1. Ba4Te3S (Pm-3m): r2SCAN formation energy -2.14 eV per atom